{"compound": "AlB3N2P2", "space_group": "No. 25", "method": "PET-MAD-S 1.6 (machine-learned potential)", "frequency of the lowest Γ-point optical mode (negative values denote imaginary frequencies) [1/cm]": 69.49}
{"compound": "C28H18N2O2", "space_group": "No. 14", "method": "rVV10", "frequency of the lowest Γ-point optical mode (negative values denote imaginary frequencies) [1/cm]": 22.17}
{"compound": "SbSeO", "space_group": "No. 139", "method": "GGA-PBEsol", "frequency of the lowest Γ-point optical mode (negative values denote imaginary frequencies) [1/cm]": -47.30}
{"compound": "MoSrNO2", "space_group": "No. 123", "method": "PET-OMAD-S (machine-learned potential)", "frequency of the lowest Γ-point optical mode (negative values denote imaginary frequencies) [1/cm]": 127.9}
{"compound": "Na2SiS3", "space_group": "Cmc21", "method": "PET-MAD-S 1.6 (machine-learned potential)", "frequency of the lowest Γ-point optical mode (negative values denote imaginary frequencies) [1/cm]": 72.25}
{"compound": "Co5Zr", "space_group": "No. 216", "method": "GGA-PBEsol", "frequency of the lowest Γ-point optical mode (negative values denote imaginary frequencies) [1/cm]": 119.1}
{"compound": "AlNb2CrC3", "space_group": "No. 160", "method": "PET-OMat-S (machine-learned potential)", "frequency of the lowest Γ-point optical mode (negative values denote imaginary frequencies) [1/cm]": 140.0}
{"compound": "La3B2C2As2", "space_group": "No. 12", "method": "MACE-MPA-0 (machine-learned potential)", "frequency of the lowest Γ-point optical mode (negative values denote imaginary frequencies) [1/cm]": 60.79}
{"compound": "SiS2", "space_group": "No. 14", "system": "using the GeS2 cell parameters", "method": "r2SCAN+rVV10", "frequency of the lowest Γ-point optical mode (negative values denote imaginary frequencies) [1/cm]": 19.42}
{"compound": "V2MnGa", "space_group": "Ama2", "method": "MACE-MPA-0 (machine-learned potential)", "frequency of the lowest Γ-point optical mode (negative values denote imaginary frequencies) [1/cm]": 74.33}
{"compound": "Au3Nb", "space_group": "No. 59", "method": "HSE", "frequency of the lowest Γ-point optical mode (negative values denote imaginary frequencies) [1/cm]": 60.09}
{"compound": "ordered Ta1.5Nb0.5WAg", "space_group": "No. 25", "method": "MACE-MPA-0 (machine-learned potential)", "remark": "doubtful: it relaxed to a cell whose proportions differ from the given one's by over 8%", "frequency of the lowest Γ-point optical mode (negative values denote imaginary frequencies) [1/cm]": -31.00}
{"compound": "C6H8Cl2N2Ni", "space_group": "No. 13", "system": "external pressure of 4.5 GPa", "method": "r2SCAN+rVV10", "frequency of the lowest Γ-point optical mode (negative values denote imaginary frequencies) [1/cm]": -37.08}
{"compound": "In2SnCl4", "space_group": "C2/m", "method": "PET-OMat-S (machine-learned potential)", "frequency of the lowest Γ-point optical mode (negative values denote imaginary frequencies) [1/cm]": -38.64}
{"compound": "V2MoNi", "space_group": "P4/mmm", "method": "PET-OMat-S (machine-learned potential)", "frequency of the lowest Γ-point optical mode (negative values denote imaginary frequencies) [1/cm]": 116.9}
{"compound": "Ni4Nb", "space_group": "No. 87", "method": "GGA-PBEsol", "frequency of the lowest Γ-point optical mode (negative values denote imaginary frequencies) [1/cm]": 184.6}